Simulation summary

The reaction [C2H3O2]* + Ru(dmbd)(CO)3 → [C2H3O2]Ru(dmbd)(CO)2* + CO (Ru(dmbd)(CO)3 = tricarbonyl(2,3-dimethylbutadiene)ruthenium) at a full inhibitor layer of acetic acid (bound by AcOH + OH* → C2H3O2* + H2O; 3.4 per nm²), less one molecule per cell, on OH-terminated amorphous SiO2 (4.1 OH nm⁻²) (1.45 nm² supercell, gas pressure 10 Pa) was studied in transition-state theory on ωB97M-V//r2SCAN+rVV10 (remark: not checked against measurements; one patch of a glass that a learned potential made; the slab has a lower form; with estimated vibrations), where its Arrhenius activation energy of desorption of the gaseous product (250 °C) equals 0.17 eV and its log10 of the rate constant of desorption of the gaseous product in s⁻¹ (250 °C) equals 11.2.

Within transition-state theory on r2SCAN+rVV10, the reaction N-H* + HfI4 → N-HfI3* + HI on amorphous Si3N4 surface with 4.3 NH2 nm⁻² and 4.3 NH nm⁻² (1.16 nm² supercell, gas pressure 10 Pa) (remark: not checked against measurements; its edge-sharing tetrahedra may be unusually reactive; one patch of a glass that a learned potential made; other bonds change too; the adsorbed by-product has given its proton to another atom; the slab has a lower form) is found to have a Arrhenius activation energy of desorption of the gaseous product (250 °C) of 0.84 eV, a log10 of the prefactor of desorption of the gaseous product in s⁻¹ (250 °C) of 15.8 and a log10 of the rate constant of desorption of the gaseous product in s⁻¹ (250 °C) of 7.8.

Within transition-state theory on optB88-vdW//r2SCAN+rVV10, the reaction O-H* + Ru(EtCp)(dmpd) → O-Ru(EtCp)* + Hdmpd (Ru(EtCp)(dmpd) = (2,4-dimethylpentadienyl)(ethylcyclopentadienyl)ruthenium) on OH-terminated amorphous HfO2 (6.7 OH nm⁻²) (1.19 nm² supercell, gas pressure 10 Pa) (remark: not checked against measurements; one patch of a glass that a learned potential made) is found to have a Arrhenius activation energy of desorption of the gaseous product (250 °C) of 1.15 eV and a log10 of the rate constant of desorption of the gaseous product in s⁻¹ (250 °C) of 9.0.

The reaction C8H17S* + H* → OctSH at a full inhibitor layer of 1-octanethiol (bound by OctSH + OH* → C8H17S* + H2O; 4.5 per nm²) on OH-terminated amorphous Al2O3 (7.2 OH nm⁻²) (supercell area of 1.11 nm²) was studied in transition-state theory on r2SCAN+rVV10 (remark: this method missed its lab check on layers' densities and losses; one patch of a glass that a learned potential made; the slab has a lower form), where its Arrhenius activation energy of desorption of the gaseous product (250 °C) equals 0.95 eV, its log10 of the prefactor of desorption of the gaseous product in s⁻¹ (250 °C) equals 20.5 and its log10 of the rate constant of desorption of the gaseous product in s⁻¹ (250 °C) equals 11.3.

Within transition-state theory on ωB97M-V//r2SCAN+rVV10, the reaction O-H* + MoO2Cl2 → O-MoO2Cl* + HCl at a full inhibitor layer of trimethoxy(propyl)silane (bound by Si(nPr)(OMe)3 + H* → SiC5H13O2* + CH4O; 2.3 per nm²), less one molecule per cell, on hydroxylated m-ZrO2(-111) surface (4.5 bridging OH/nm²) (1.33 nm² supercell, gas pressure 10 Pa) (remark: not checked against measurements; with estimated vibrations) is found to have a Arrhenius activation energy of desorption of the gaseous product (400 °C) of 0.34 eV and a log10 of the rate constant of desorption of the gaseous product in s⁻¹ (400 °C) of 12.7.